Relaxed structures from a DFT study of interstitial C near the interface of SiO2 on the polar faces of 4H-SiC (model 3)

They can include metastable forms and reference structures, such as a clean host or a free molecule. Learned potentials proposed many of the starting structures, and made any amorphous part.

A periodic cell (C92H8O62Si119, charge +1, net moment 1 μB), relaxed in HSE06:
281
Lattice="11.0972 0 0 -0.4268 11.089 0 -0.2774 0.1456 26.3739" pbc="T T T"
C 4.13 4.502 0.601
C 3.287 7.491 0.586
C 0.05 0.064 0.745
C 8.045 0.8 0.665
C 5.04 1.535 0.696
C 1.967 2.192 0.743
C 10.14 3.022 0.727
C 7.144 3.77 0.675
C 1.165 5.228 0.74
C 5.519 9.655 0.673
C 9.309 5.973 0.782
C 6.323 6.716 0.753
C 0.344 8.18 0.784
C 8.523 8.988 0.804
C 2.423 10.422 0.826
Si 3.724 2.759 1.229
Si 9.783 1.274 1.268
Si 6.748 2.035 1.303
Si 0.737 3.506 1.332
Si 8.858 4.25 1.314
Si 5.858 4.988 1.292
Si 2.876 5.747 1.255
Si 8.043 7.21 1.33
Si 5.024 7.949 1.288
Si 4.198 10.895 1.27
Si -0.094 6.463 1.356
Si 2.04 8.668 1.36
Si 10.239 9.455 1.394
Si 7.188 10.195 1.351
Si 1.637 0.555 1.614
C 9.742 1.287 3.196
C 6.738 2.03 3.196
C 3.734 2.769 3.159
C 0.757 3.507 3.226
C 8.866 4.245 3.213
C 5.872 4.986 3.184
C 2.896 5.737 3.168
C -0.086 6.465 3.242
C 8.035 7.22 3.214
C 5.025 7.951 3.186
C 2.05 8.676 3.248
C 7.181 10.178 3.223
C 4.179 10.9 3.188
C 10.187 9.435 3.273
C 1.626 0.556 3.406
Si 6.312 0.306 3.833
Si 8.45 2.517 3.828
Si 5.447 3.263 3.808
Si 2.469 4.006 3.811
Si 7.587 5.483 3.823
Si 4.598 6.22 3.804
Si 1.621 6.951 3.848
Si 6.751 8.445 3.809
Si 3.755 9.182 3.833
Si 3.356 1.058 3.876
Si 0.322 1.804 3.899
Si 10.576 4.744 3.851
Si 9.741 7.704 3.862
Si 0.776 9.899 3.923
Si 8.893 10.664 3.856
C 6.311 0.301 5.733
C 8.446 2.52 5.732
C 5.45 3.264 5.715
C 2.472 4.001 5.718
C 7.588 5.483 5.727
C 4.603 6.224 5.701
C 1.623 6.958 5.744
C 6.769 8.446 5.689
C 3.754 9.184 5.728
C 3.34 1.055 5.77
C 0.333 1.799 5.785
C 10.583 4.748 5.753
C 9.742 7.702 5.759
C 0.766 9.919 5.797
C 8.886 10.661 5.752
Si 6.731 2.029 6.339
Si 8.872 4.25 6.348
Si 5.873 4.99 6.335
Si 2.899 5.718 6.326
Si 8.031 7.209 6.342
Si 5.072 7.957 6.271
Si 7.177 10.161 6.343
Si 1.622 0.564 6.397
Si 9.725 1.295 6.373
Si 3.751 2.783 6.365
Si 0.769 3.523 6.379
Si -0.079 6.471 6.378
Si 2.042 8.688 6.354
Si 10.155 9.425 6.395
Si 4.18 10.901 6.368
C 5.108 7.966 8.124
C 6.721 2.024 8.229
C 8.876 4.253 8.237
C 5.863 4.992 8.236
C 2.896 5.735 8.225
C 8.041 7.209 8.233
C 2.035 8.688 8.25
C 7.179 10.154 8.237
C 1.614 0.556 8.303
C 9.727 1.29 8.253
C 3.736 2.788 8.26
C 0.775 3.525 8.28
C -0.073 6.479 8.284
C 10.159 9.427 8.293
C 4.163 10.895 8.263
Si 3.402 7.488 8.614
Si 8.017 0.793 8.846
Si 7.157 3.757 8.829
Si 6.338 6.717 8.825
Si 5.469 9.672 8.838
Si 10.993 0.065 8.924
Si 5.002 1.542 8.867
Si 2.045 2.286 8.922
Si 10.153 3.011 8.869
Si 4.147 4.51 8.896
Si 1.2 5.251 8.912
Si 9.313 5.981 8.872
Si 0.337 8.201 8.933
Si 8.454 8.923 8.902
Si 2.458 10.392 8.916
C 3.695 7.51 10.38
C 7.995 0.779 10.721
C 7.144 3.752 10.696
C 6.383 6.692 10.72
C 5.458 9.672 10.741
C 10.965 0.069 10.841
C 4.974 1.521 10.757
C 2.032 2.282 10.842
C 10.13 2.989 10.753
C 4.114 4.5 10.819
C 1.147 5.219 10.835
C 9.325 5.972 10.761
C 8.431 8.91 10.823
C 2.427 10.373 10.835
C 0.255 8.218 10.871
Si 6.706 2.018 11.275
Si 8.865 4.243 11.31
Si 5.865 4.983 11.309
C 2.828 7.298 11.335
Si 9.649 1.296 11.425
Si 0.705 3.485 11.433
Si 8.057 7.152 11.433
Si 5.221 7.948 11.374
Si 7.159 10.161 11.376
Si 4.152 10.875 11.396
Si 1.579 0.562 11.456
Si 3.749 2.755 11.494
Si -0.11 6.472 11.481
Si 10.091 9.458 11.52
Si 2.772 5.489 11.708
Si 1.822 8.808 11.675
C 6.693 1.994 13.082
C 8.891 4.255 13.133
C 5.835 4.982 13.122
C 4.982 7.866 13.228
C 7.11 10.109 13.248
C 1.571 0.584 13.343
C 9.579 1.301 13.346
C 0.686 3.508 13.32
C 4.164 10.874 13.279
C -0.085 6.49 13.394
C 8.006 7.104 13.356
C 3.772 2.762 13.484
C 10.114 9.467 13.484
C 2.825 5.605 13.607
C 2.009 8.753 13.558
Si 6.299 0.334 13.769
Si 6.72 8.352 13.834
Si 3.327 1.004 13.944
Si 0.199 1.788 13.859
Si 8.259 2.653 13.851
Si 5.632 3.291 13.893
Si 10.492 4.76 13.909
Si 7.517 5.258 13.881
Si 4.623 6.117 13.896
Si 9.684 7.688 14.023
Si 3.825 9.165 13.976
Si 8.739 10.667 13.999
Si 2.352 3.853 14.143
Si 1.597 6.986 14.124
Si 0.736 10.019 14.149
C 7.146 3.723 15.097
O 6.422 0.56 15.379
O 0.03 1.827 15.466
O 10.216 4.859 15.537
O 4.918 5.968 15.49
H 9.665 7.659 15.503
O 6.687 8.257 15.451
O 3.359 0.802 15.562
O 4.221 9.111 15.59
O 8.423 10.685 15.624
O 1.988 3.558 15.745
O 1.668 7.189 15.749
O 0.906 10.27 15.781
H 7.151 3.714 16.181
Si 5.546 8.74 16.495
Si 7.083 11.116 16.452
Si 2.338 0.158 16.642
Si 0.916 2.595 16.57
Si 10.491 4.872 17.135
Si 4.737 6.052 17.089
Si 1.846 6.717 17.292
O 6.283 9.955 17.265
O 1.628 1.417 17.389
O 7.883 1.211 17.455
O -0.128 3.374 17.52
O 3.198 5.881 17.462
O 5.231 7.538 17.519
O 0.64 5.746 17.584
O 5.523 4.859 17.807
O 2.693 10.52 17.832
O 9.316 5.546 18.018
O 1.814 7.81 18.473
Si 7.601 1.661 18.962
O 7.045 3.174 19.015
Si 5.733 4.095 19.217
O 10.496 7.662 19.444
Si 2.575 10.53 19.45
Si 9.609 6.291 19.459
O 4.474 3.167 19.626
O 6.53 0.675 19.682
O 9.002 1.58 19.765
Si 0.896 8.217 19.76
O 3.831 9.619 19.924
O 1.155 9.824 19.858
O 8.158 6.7 20.007
O 3.064 0.94 20.07
O 5.987 5.212 20.349
O 10.391 5.183 20.357
O 5.857 7.86 20.522
Si 3.853 2.181 20.765
Si 6.764 6.555 20.797
Si 4.77 8.936 21.05
O 1.332 7.629 21.211
Si 6.285 0.598 21.295
Si 9.066 1.671 21.373
O 5.035 1.542 21.667
O 5.585 10.159 21.748
O 2.935 3.06 21.752
O 9.438 3.165 21.801
Si 10.357 4.483 21.813
O 10.135 0.642 21.995
O 7.614 1.229 21.966
O 2.793 5.71 22.096
O 3.796 8.146 22.054
Si 2.462 7.282 22.317
O 0.703 4.146 22.422
O 7.114 6.386 22.369
Si 2.301 4.261 22.619
O 9.637 5.527 22.79
O 8.778 9.631 23.264
Si 8.256 5.994 23.43
Si 9.519 11.059 23.443
O 2.027 7.597 23.881
O -0.11 11.05 24.114
O 2.71 4.197 24.201
O 8.68 7.276 24.296
Si 8.085 8.741 24.422
O 9.036 0.824 24.46
O 7.752 4.931 24.506
O 6.479 8.637 24.528
O 5.277 4.114 24.616
O 7.165 2.441 24.661
O 3.984 9.107 24.69
O 5.966 11.117 24.673
O 4.093 6.403 24.762
Si 3.921 4.821 25.102
Si 3.19 7.731 25.053
Si 7.604 1 25.184
Si 6.761 3.88 25.195
Si 5.403 9.683 25.191
Si 0.836 0.411 25.562
O 1.376 1.981 25.718
O 8.57 9.422 25.797
O 1.757 10.57 25.795
H 4.772 1.666 25.972
H 9.896 3.192 26.004
H 0.833 5.363 26.016
H 6.062 6.862 26.033
H 9.065 6.13 26.067
H 0.065 8.336 26.061

A periodic cell (C92H8O62Si119), relaxed in HSE06:
281
Lattice="11.0972 0 0 -0.4268 11.089 0 -0.2774 0.1456 26.3739" pbc="T T T"
C 4.106 4.492 0.595
C 3.263 7.481 0.586
C 0.026 0.052 0.741
C 8.02 0.787 0.664
C 5.017 1.522 0.691
C 1.944 2.179 0.735
C 10.116 3.011 0.718
C 7.12 3.761 0.667
C 1.142 5.219 0.733
C 5.496 9.643 0.673
C 9.283 5.965 0.781
C 6.299 6.707 0.752
C 0.322 8.171 0.781
C 8.499 8.978 0.804
C 2.401 10.41 0.825
Si 3.701 2.747 1.225
Si 9.759 1.263 1.265
Si 6.724 2.025 1.3
Si 0.714 3.495 1.323
Si 8.834 4.24 1.31
Si 5.834 4.978 1.293
Si 2.853 5.736 1.256
Si 8.016 7.201 1.336
Si 5 7.938 1.294
Si 4.176 10.882 1.274
Si -0.118 6.453 1.355
Si 2.017 8.657 1.364
Si 10.216 9.444 1.396
Si 7.163 10.18 1.357
Si 1.614 0.543 1.612
C 9.715 1.274 3.186
C 6.714 2.019 3.188
C 3.711 2.757 3.15
C 0.734 3.494 3.212
C 8.84 4.233 3.202
C 5.846 4.975 3.182
C 2.873 5.725 3.165
C -0.11 6.455 3.236
C 8.003 7.212 3.217
C 4.998 7.938 3.187
C 2.028 8.663 3.247
C 7.154 10.16 3.225
C 4.157 10.885 3.186
C 10.163 9.423 3.27
C 1.602 0.542 3.4
Si 6.291 0.296 3.833
Si 8.425 2.506 3.823
Si 5.424 3.252 3.808
Si 2.446 3.994 3.81
Si 10.552 4.73 3.841
Si 7.563 5.471 3.824
Si 4.573 6.211 3.816
Si 6.713 8.43 3.832
Si 3.732 9.166 3.844
Si 3.334 1.046 3.87
Si 0.296 1.791 3.888
Si 1.599 6.939 3.851
Si 9.712 7.692 3.861
Si 0.756 9.883 3.926
Si 8.865 10.652 3.855
C 6.293 0.293 5.723
C 8.422 2.509 5.721
C 5.43 3.253 5.708
C 2.45 3.988 5.709
C 10.559 4.729 5.731
C 7.566 5.472 5.72
C 4.578 6.212 5.71
C 1.602 6.944 5.739
C 9.708 7.691 5.748
C 6.716 8.427 5.722
C 3.732 9.17 5.736
C 8.853 10.649 5.743
C 3.32 1.041 5.754
C 0.304 1.786 5.764
C 0.749 9.898 5.796
Si 6.711 2.02 6.34
Si 8.851 4.239 6.341
Si 5.855 4.98 6.339
Si 2.877 5.707 6.341
Si 5.012 7.934 6.344
Si 1.596 0.554 6.373
Si 9.698 1.283 6.367
Si 3.731 2.768 6.358
Si 0.746 3.508 6.366
Si -0.108 6.453 6.353
Si 7.997 7.197 6.352
Si 2.032 8.664 6.379
Si 10.125 9.417 6.378
Si 7.144 10.146 6.357
Si 4.168 10.892 6.36
C 9.703 1.278 8.243
C 6.709 2.017 8.225
C 3.724 2.764 8.242
C 8.86 4.243 8.222
C 5.853 4.982 8.228
C 2.874 5.701 8.221
C -0.104 6.457 8.233
C 8.005 7.2 8.237
C 5.015 7.932 8.224
C 7.141 10.138 8.247
C 4.164 10.892 8.236
C 1.587 0.561 8.258
C 0.752 3.508 8.257
C 2.028 8.668 8.269
C 10.121 9.426 8.258
Si 7.147 3.751 8.83
Si 3.324 7.405 8.843
Si 2.454 10.428 8.847
Si 10.979 0.056 8.903
Si 7.996 0.779 8.852
Si 4.995 1.531 8.872
Si 2.03 2.278 8.909
Si 10.136 3.002 8.858
Si 4.144 4.48 8.879
Si 1.174 5.235 8.883
Si 9.29 5.973 8.859
Si 6.299 6.71 8.862
Si 0.286 8.183 8.86
Si 8.429 8.915 8.903
Si 5.43 9.652 8.88
C 7.992 0.768 10.724
C 10.142 2.995 10.736
C 7.155 3.756 10.697
C 9.316 5.981 10.743
C 6.305 6.722 10.742
C 3.326 7.38 10.718
C 0.279 8.197 10.745
C 2.448 10.449 10.722
C 10.974 0.066 10.815
C 4.983 1.524 10.759
C 2.034 2.281 10.826
C 4.134 4.482 10.78
C 1.172 5.243 10.785
C 8.446 8.909 10.818
C 5.424 9.646 10.775
Si 2.03 8.669 11.109
Si 6.711 2.019 11.279
Si 8.879 4.251 11.299
Si 5.864 4.992 11.303
Si 1.591 0.545 11.43
Si 9.659 1.297 11.403
Si 0.733 3.521 11.394
Si -0.084 6.487 11.422
Si 8.019 7.158 11.412
Si 4.998 7.926 11.418
Si 7.141 10.137 11.385
Si 4.153 10.874 11.422
Si 3.753 2.772 11.473
Si 2.862 5.706 11.457
Si 10.149 9.442 11.479
C 2.508 8.831 12.779
C 6.723 2.01 13.089
C 8.925 4.275 13.127
C 5.85 4.996 13.122
C 1.599 0.566 13.33
C 9.616 1.321 13.321
C 0.713 3.542 13.275
C -0.044 6.531 13.346
C 8.049 7.105 13.325
C 5.06 7.877 13.311
C 7.14 10.117 13.262
C 4.202 10.923 13.32
C 2.857 5.721 13.44
C 10.152 9.471 13.447
C 3.785 2.795 13.466
Si 6.337 0.353 13.799
Si 0.243 1.815 13.813
Si 8.291 2.672 13.84
Si 6.779 8.341 13.848
Si 3.351 1.029 13.946
Si 5.653 3.311 13.885
Si 10.53 4.798 13.88
Si 7.541 5.278 13.86
Si 4.64 6.157 13.885
Si 2.383 3.939 14.043
Si 9.716 7.699 13.986
Si 8.781 10.684 13.959
C 2.092 8.8 14.093
Si 3.927 9.196 14.079
Si 1.603 6.938 14.18
Si 0.691 10.062 14.243
C 7.178 3.746 15.089
O 6.519 0.568 15.413
O 0.104 1.883 15.421
O 10.312 4.964 15.522
O 4.816 5.946 15.501
H 9.721 7.676 15.466
O 6.887 8.206 15.47
O 3.349 0.838 15.568
O 8.541 10.732 15.598
O 2.005 3.692 15.676
O 4.506 9.22 15.67
O 1.653 6.913 15.81
O 0.782 10.426 15.858
H 7.187 3.741 16.173
Si 0.96 2.699 16.508
Si 5.781 8.726 16.532
Si 7.215 11.135 16.452
Si 2.309 0.258 16.66
Si 10.53 4.917 17.129
Si 4.795 6.061 17.102
O 6.545 9.926 17.309
O 1.694 1.576 17.388
Si 1.879 6.652 17.385
O 7.976 1.25 17.454
O -0.158 3.39 17.451
O 5.422 7.498 17.522
O 3.293 5.959 17.642
O 5.567 4.82 17.767
O 0.7 5.666 17.765
O 2.631 10.574 17.843
O 9.335 5.612 17.973
O 1.772 7.847 18.464
Si 7.65 1.673 18.956
O 7.078 3.179 19.042
Si 5.749 4.086 19.191
Si 9.589 6.315 19.438
O 10.468 7.69 19.469
Si 2.552 10.548 19.454
O 4.486 3.156 19.594
O 6.57 0.681 19.662
O 9.038 1.593 19.782
Si 0.874 8.236 19.766
O 3.821 9.636 19.903
O 1.143 9.839 19.892
O 8.127 6.713 19.97
O 3.05 0.951 20.094
O 5.964 5.217 20.321
O 10.334 5.188 20.346
O 5.83 7.86 20.53
Si 3.862 2.194 20.749
Si 6.744 6.555 20.773
Si 4.752 8.954 21.035
O 1.314 7.625 21.21
Si 6.299 0.608 21.269
Si 9.077 1.674 21.386
O 5.053 1.557 21.641
O 2.959 3.087 21.738
O 5.581 10.172 21.724
O 9.448 3.165 21.83
Si 10.348 4.496 21.803
O 10.133 0.635 22.01
O 7.62 1.231 21.964
O 3.767 8.188 22.05
O 2.812 5.733 22.092
O 7.113 6.367 22.341
Si 2.451 7.298 22.313
O 0.713 4.175 22.376
Si 2.308 4.282 22.599
O 9.64 5.531 22.799
O 8.746 9.621 23.263
Si 8.243 5.982 23.418
Si 9.496 11.044 23.45
O 2.009 7.596 23.878
O -0.135 11.019 24.121
O 2.693 4.203 24.187
O 8.646 7.264 24.293
Si 8.053 8.73 24.42
O 9.014 0.814 24.462
O 7.735 4.909 24.484
O 6.447 8.624 24.522
O 5.258 4.113 24.607
O 7.135 2.425 24.66
O 3.957 9.104 24.692
O 5.945 11.103 24.671
O 4.074 6.402 24.761
Si 3.902 4.819 25.1
Si 3.167 7.726 25.057
Si 7.58 0.988 25.187
Si 6.739 3.87 25.188
Si 5.379 9.672 25.194
Si 0.814 0.393 25.564
O 1.354 1.964 25.709
O 8.537 9.41 25.794
O 1.737 10.555 25.792
H 4.747 1.649 25.967
H 9.87 3.179 25.995
H 0.813 5.359 26.01
H 6.038 6.854 26.032
H 9.035 6.129 26.066
H 0.044 8.329 26.059

A periodic cell (C92H8O62Si119, net moment 2 μB), relaxed in HSE06:
281
Lattice="11.0972 0 0 -0.4268 11.089 0 -0.2774 0.1456 26.3739" pbc="T T T"
C 4.129 4.499 0.604
C 3.287 7.488 0.587
C 0.049 0.061 0.746
C 8.045 0.797 0.668
C 5.04 1.532 0.698
C 1.967 2.188 0.745
C 10.14 3.019 0.729
C 7.143 3.768 0.677
C 1.165 5.224 0.742
C 5.52 9.652 0.675
C 9.31 5.969 0.783
C 6.324 6.713 0.755
C 0.345 8.177 0.786
C 8.524 8.985 0.806
C 2.423 10.418 0.827
Si 3.724 2.755 1.236
Si 9.784 1.271 1.275
Si 6.748 2.032 1.31
Si 0.737 3.503 1.337
Si 8.859 4.247 1.32
Si 5.858 4.986 1.299
Si 2.875 5.744 1.262
Si 8.044 7.207 1.335
Si 5.024 7.946 1.295
Si 4.198 10.891 1.277
Si -0.094 6.459 1.362
Si 2.04 8.664 1.366
Si 10.241 9.451 1.401
Si 7.189 10.192 1.357
Si 1.637 0.551 1.619
C 9.742 1.283 3.197
C 6.739 2.027 3.198
C 3.734 2.764 3.16
C 0.757 3.503 3.227
C 8.866 4.241 3.214
C 5.872 4.983 3.186
C 2.896 5.733 3.169
C -0.085 6.462 3.243
C 8.036 7.216 3.215
C 5.026 7.947 3.187
C 2.051 8.672 3.249
C 7.182 10.175 3.224
C 4.18 10.896 3.189
C 10.189 9.431 3.275
C 1.627 0.551 3.407
Si 6.312 0.302 3.84
Si 8.45 2.514 3.835
Si 5.447 3.26 3.816
Si 2.469 4.002 3.818
Si 7.587 5.48 3.83
Si 4.597 6.217 3.814
Si 6.752 8.441 3.816
Si 3.755 9.177 3.842
Si 3.357 1.054 3.883
Si 0.324 1.799 3.905
Si 10.576 4.741 3.858
Si 1.622 6.948 3.857
Si 9.743 7.7 3.869
Si 0.778 9.894 3.933
Si 8.894 10.66 3.863
C 6.312 0.298 5.734
C 8.447 2.516 5.733
C 5.451 3.261 5.717
C 2.472 3.996 5.716
C 7.588 5.481 5.729
C 4.602 6.221 5.704
C 1.624 6.954 5.745
C 6.77 8.443 5.689
C 3.755 9.18 5.731
C 3.341 1.05 5.771
C 0.334 1.792 5.785
C 10.584 4.743 5.754
C 9.743 7.699 5.76
C 0.771 9.911 5.801
C 8.888 10.656 5.752
Si 6.731 2.026 6.346
Si 5.873 4.99 6.343
Si 2.897 5.713 6.339
Si 8.032 7.208 6.349
Si 5.072 7.954 6.287
Si 1.624 0.556 6.407
Si 9.727 1.29 6.378
Si 3.751 2.779 6.372
Si 0.77 3.517 6.385
Si 8.873 4.248 6.355
Si -0.077 6.468 6.388
Si 2.046 8.679 6.376
Si 10.158 9.421 6.404
Si 7.179 10.157 6.35
Si 4.18 10.895 6.378
C 5.112 7.965 8.126
C 6.722 2.022 8.23
C 8.876 4.251 8.237
C 5.862 4.992 8.237
C 2.887 5.72 8.221
C 8.044 7.209 8.232
C 7.182 10.154 8.236
C 1.618 0.547 8.306
C 9.728 1.286 8.253
C 3.736 2.783 8.259
C 0.772 3.514 8.276
C -0.072 6.476 8.285
C 2.042 8.673 8.26
C 10.162 9.423 8.295
C 4.164 10.891 8.266
Si 3.411 7.462 8.673
Si 7.155 3.758 8.833
Si 6.34 6.721 8.835
Si 10.995 0.06 8.93
Si 8.019 0.792 8.851
Si 5.001 1.539 8.873
Si 2.044 2.279 8.927
Si 10.152 3.006 8.874
Si 4.143 4.51 8.902
Si 1.197 5.239 8.921
Si 9.315 5.981 8.877
Si 0.344 8.198 8.95
Si 8.456 8.923 8.909
Si 5.472 9.67 8.851
Si 2.462 10.377 8.93
C 3.759 7.538 10.403
C 8.004 0.791 10.722
C 7.14 3.759 10.695
C 6.407 6.701 10.721
C 5.492 9.714 10.744
C 10.967 0.07 10.844
C 4.973 1.529 10.758
C 2.03 2.275 10.842
C 10.12 2.98 10.753
C 4.105 4.507 10.815
C 1.116 5.175 10.827
C 9.331 5.974 10.76
C 8.431 8.919 10.825
C 2.431 10.366 10.843
C 0.244 8.229 10.877
Si 6.705 2.024 11.273
Si 8.864 4.247 11.306
Si 5.858 5.002 11.3
C 2.803 7.291 11.349
Si 5.22 7.976 11.342
Si 9.65 1.298 11.425
Si 0.693 3.473 11.428
Si 8.063 7.155 11.428
Si 7.167 10.178 11.377
Si 4.158 10.877 11.393
Si 1.587 0.551 11.458
Si 3.745 2.768 11.488
Si -0.098 6.47 11.467
Si 10.092 9.457 11.519
Si 2.737 5.531 11.665
Si 1.847 8.768 11.675
C 6.692 1.999 13.081
C 8.891 4.26 13.131
C 5.833 4.99 13.114
C 4.997 7.881 13.216
C 1.57 0.586 13.346
C 9.579 1.305 13.349
C 0.682 3.506 13.319
C 7.116 10.119 13.251
C 4.165 10.879 13.279
C -0.082 6.493 13.386
C 8.011 7.11 13.353
C 3.771 2.766 13.48
C 10.112 9.473 13.487
C 2.817 5.607 13.59
C 1.999 8.765 13.573
Si 6.299 0.338 13.764
Si 8.257 2.66 13.846
Si 6.72 8.357 13.825
Si 3.328 1.008 13.938
Si 0.201 1.79 13.858
Si 5.628 3.301 13.882
Si 10.496 4.765 13.898
Si 7.514 5.268 13.869
Si 4.611 6.134 13.865
Si 9.689 7.69 14.016
Si 3.824 9.161 13.962
Si 8.741 10.671 13.998
Si 2.352 3.866 14.128
Si 1.603 6.99 14.107
Si 0.736 10.02 14.152
C 7.142 3.733 15.09
O 6.421 0.566 15.378
O 6.7 8.266 15.448
O 0.034 1.828 15.47
O 10.224 4.866 15.534
O 4.901 5.98 15.471
H 9.674 7.655 15.497
O 3.36 0.81 15.561
O 4.223 9.113 15.585
O 8.427 10.692 15.629
O 1.989 3.568 15.74
O 1.662 7.176 15.745
O 0.894 10.285 15.791
H 7.146 3.726 16.174
Si 7.081 11.115 16.444
Si 5.55 8.742 16.481
Si 2.336 0.169 16.635
Si 0.924 2.604 16.561
Si 10.499 4.877 17.127
Si 4.734 6.058 17.066
Si 1.846 6.718 17.282
O 6.281 9.957 17.263
O 1.637 1.432 17.392
O 7.879 1.21 17.455
O -0.12 3.381 17.519
O 3.201 5.887 17.471
O 5.239 7.537 17.51
O 0.638 5.755 17.603
O 5.518 4.86 17.791
O 2.691 10.53 17.83
O 9.319 5.544 18.017
O 1.816 7.816 18.466
Si 7.596 1.664 18.956
O 7.04 3.178 19.016
Si 5.728 4.103 19.2
O 10.499 7.665 19.449
Si 2.575 10.535 19.443
Si 9.614 6.292 19.451
O 4.471 3.175 19.623
O 6.526 0.681 19.684
O 8.995 1.583 19.767
Si 0.902 8.218 19.752
O 3.831 9.625 19.924
O 1.158 9.826 19.861
O 8.163 6.704 20.004
O 3.065 0.943 20.074
O 5.983 5.223 20.332
O 10.39 5.187 20.361
O 5.865 7.871 20.523
Si 3.852 2.187 20.76
Si 6.765 6.559 20.786
Si 4.771 8.942 21.046
O 1.339 7.63 21.207
Si 6.282 0.605 21.295
Si 9.063 1.671 21.372
O 5.035 1.552 21.668
O 5.581 10.167 21.749
O 2.933 3.063 21.75
O 9.443 3.163 21.802
Si 10.356 4.485 21.814
O 10.13 0.641 21.996
O 7.612 1.233 21.969
O 2.797 5.712 22.097
O 3.801 8.147 22.05
Si 2.467 7.284 22.314
O 0.704 4.151 22.423
O 7.112 6.38 22.359
Si 2.302 4.264 22.62
O 9.632 5.521 22.796
O 8.778 9.63 23.266
Si 8.249 5.992 23.427
Si 9.517 11.06 23.446
O 2.031 7.598 23.878
O -0.112 11.053 24.115
O 2.71 4.197 24.201
O 8.675 7.275 24.29
Si 8.083 8.741 24.423
O 9.033 0.822 24.461
O 7.739 4.933 24.504
O 6.478 8.639 24.526
O 5.273 4.105 24.619
O 7.168 2.44 24.663
O 3.985 9.104 24.691
O 5.964 11.117 24.676
O 4.092 6.399 24.762
Si 3.92 4.818 25.109
Si 3.191 7.728 25.057
Si 7.603 1 25.191
Si 6.757 3.877 25.201
Si 5.403 9.682 25.196
Si 0.835 0.408 25.567
O 1.376 1.978 25.719
O 8.57 9.418 25.797
O 1.756 10.567 25.794
H 4.772 1.663 25.974
H 9.896 3.188 26.006
H 0.833 5.36 26.018
H 6.063 6.859 26.034
H 9.067 6.125 26.068
H 0.065 8.333 26.063
